Computed values

We ran PET-OMAD-S (machine-learned potential) on AgGaSe2 (space group Pmn21, orthorhombic) and found that its ΔE relative to I-42d is 72.42 meV/atom.